{"formula": "half-Heusler MgAuSn", "sg": "F-43m", "xc": "LAK", "density of states within about 0.4 eV of the Fermi level [states/eV per atom]": 0.342}
{"formula": "FeB-type SiTi", "case": "Sn dopant on a Si site, 1 of 16 replaced", "xc": "DFT-PBEsol", "density of states within about 0.4 eV of the Fermi level [states/eV per atom]": 0.416}
{"formula": "monoclinic Ge2NiPt3Si2", "sg": "#6", "xc": "DFT-PBE", "density of states within about 0.4 eV of the Fermi level [states/eV per atom]": 0.298, "energy of mixing from Ni2GeSi and Pt2GeSi in the P21/m structure [meV/atom]": -12.35}
{"formula": "MoTaTe4", "sg": "P-6m2", "xc": "r2SCAN+rVV10", "density of states within about 0.4 eV of the Fermi level [states/eV per atom]": 0.406}
{"formula": "tetragonal BNi2", "sg": "#140", "case": "neutral interstitial H, simulation box of 24 atoms", "xc": "DFT-PBEsol", "density of states within about 0.4 eV of the Fermi level [states/eV per atom]": 0.571}
{"formula": "monoclinic Ag3Cu3Sn2", "sg": "#6", "xc": "DFT-PBE", "density of states within about 0.4 eV of the Fermi level [states/eV per atom]": 0.241}
{"formula": "tetragonal C3NbTaTi", "sg": "#107", "case": "neutral C vacancy defect (next to 1 Nb, 1 Ta and 4 Ti), simulation box of 30 atoms", "xc": "DFT-r2SCAN", "density of states within about 0.4 eV of the Fermi level [states/eV per atom]": 0.321}
{"formula": "tetragonal AgIn2Sr", "sg": "#123", "xc": "DFT-r2SCAN", "density of states within about 0.4 eV of the Fermi level [states/eV per atom]": 0.346}
{"formula": "monoclinic Pt3S2Se6Ta", "sg": "#6", "xc": "PBE+D3(BJ)", "density of states within about 0.4 eV of the Fermi level [states/eV per atom]": 0.261}
{"formula": "trigonal C4Si2TaW", "sg": "#156", "case": "neutral interstitial Cu, simulation box of 32 atoms", "xc": "DFT-r2SCAN", "density of states within about 0.4 eV of the Fermi level [states/eV per atom]": 0.279}
{"formula": "trigonal PdSeTe", "sg": "#156", "case": "S dopant on a Se site, 1 of 9 replaced", "xc": "DFT-PBEsol", "density of states within about 0.4 eV of the Fermi level [states/eV per atom]": 0.420}
{"formula": "rhombohedral C2HfTi", "sg": "#166", "case": "P dopant on a C site, 1 of 14 replaced", "xc": "DFT-PBE", "density of states within about 0.4 eV of the Fermi level [states/eV per atom]": 0.178}
{"formula": "orthorhombic O8SnV3", "sg": "#71", "xc": "DFT-PBE", "density of states within about 0.4 eV of the Fermi level [states/eV per atom]": 0.463, "spin polarisation near the Fermi level [%]": 95.97, "largest spin moment on one atom [μB]": 1.191, "energy of mixing from VO2 and SnO2 in the P42/mnm structure [meV/atom]": 55.72}
{"formula": "Hf2TiWSi8", "sg": "C222", "xc": "SCAN", "density of states within about 0.4 eV of the Fermi level [states/eV per atom]": 0.294}
{"formula": "hexagonal C2SiTa", "sg": "#186", "case": "neutral interstitial F, simulation box of 32 atoms", "xc": "DFT-PBE", "density of states within about 0.4 eV of the Fermi level [states/eV per atom]": 0.323}
{"formula": "Si3C", "sg": "R-3m", "xc": "TPSS", "density of states within about 0.4 eV of the Fermi level [states/eV per atom]": 0.157}
{"formula": "orthorhombic KP2Pt2Y", "sg": "#25", "case": "neutral K vacancy defect, simulation box of 24 atoms", "xc": "DFT-PBE", "density of states within about 0.4 eV of the Fermi level [states/eV per atom]": 0.458}
{"formula": "Hf2TiCN2", "sg": "P3m1", "xc": "DFT-PBEsol", "density of states within about 0.4 eV of the Fermi level [states/eV per atom]": 0.304}
{"formula": "orthorhombic MoW", "sg": "#25", "xc": "DFT-PBEsol", "density of states within about 0.4 eV of the Fermi level [states/eV per atom]": 0.557}
{"formula": "tetragonal Al3CuIr2Ru2", "sg": "#119", "case": "Ge dopant on an Al site (site 2 of 2), Ge doping level: 16.7%", "xc": "TPSS", "remark": "doubtful", "density of states within about 0.4 eV of the Fermi level [states/eV per atom]": 0.653}
{"formula": "tetragonal AgCuIn4", "sg": "#97", "xc": "DFT (LDA)", "density of states within about 0.4 eV of the Fermi level [states/eV per atom]": 0.410}
{"formula": "hexagonal NbSe4W", "sg": "#187", "case": "Bi dopant on a Se site (next to 3 Nb), Bi doping level: 25%", "xc": "DFT (LDA)", "density of states within about 0.4 eV of the Fermi level [states/eV per atom]": 0.249}
{"formula": "hexagonal B2Re", "sg": "#194", "xc": "DFT (LDA)", "density of states within about 0.4 eV of the Fermi level [states/eV per atom]": 0.212}
{"formula": "BaSr2CdFe2O6", "sg": "Cm", "xc": "vdW-DF-cx", "density of states within about 0.4 eV of the Fermi level [states/eV per atom]": 0.354, "spin polarisation near the Fermi level [%]": -52.25, "largest spin moment on one atom [μB]": 2.778, "energy of mixing from Sr3CdFe2O6 and Ba3CdFe2O6 in the C2/m structure [meV/atom]": 5.560}
{"formula": "half-Heusler MnPtSb", "case": "Pb dopant on a Sb site, 1 of 8 replaced", "xc": "DFT-PBEsol", "density of states within about 0.4 eV of the Fermi level [states/eV per atom]": 0.342, "spin polarisation near the Fermi level [%]": 49.21, "net spin moment of the cell [μB]": 31.68, "largest spin moment on one atom [μB]": 3.776}
{"formula": "monoclinic Se2Te2TiZr", "sg": "#10", "case": "neutral Zr vacancy defect, biaxially strained by -0.8% in the (001) plane (ordered-cell indices), supercell of 24 atoms", "xc": "DFT (LDA)", "density of states within about 0.4 eV of the Fermi level [states/eV per atom]": 0.383}
{"formula": "MoSi", "sg": "P213", "case": "Bi substituting for Si, 6.25% Bi", "xc": "DFT (LDA)", "density of states within about 0.4 eV of the Fermi level [states/eV per atom]": 0.644}
{"formula": "trigonal PtSSe3Zr", "sg": "#156", "xc": "SCAN", "density of states within about 0.4 eV of the Fermi level [states/eV per atom]": 0.099}
{"formula": "MoCoAl10", "sg": "R-3", "case": "Zn substituting for Al (next to 9 Al and 3 Co), 2.5% Zn", "xc": "rSCAN", "density of states within about 0.4 eV of the Fermi level [states/eV per atom]": 0.419}
{"formula": "hexagonal As5PV6", "sg": "#189", "xc": "optB88-vdW", "density of states within about 0.4 eV of the Fermi level [states/eV per atom]": 0.867, "energy of mixing from VP and VAs in the P63/mmc structure [meV/atom]": 2.951}
{"formula": "PtPdTe2Se2", "sg": "Pm", "case": "P substituting for Te (next to 2 Pd and 1 Pt), 1 in 8", "xc": "DFT-r2SCAN", "density of states within about 0.4 eV of the Fermi level [states/eV per atom]": 0.310}
{"formula": "monoclinic BiSbSnTe4", "sg": "#12", "xc": "DFT-PBEsol", "density of states within about 0.4 eV of the Fermi level [states/eV per atom]": 0.449}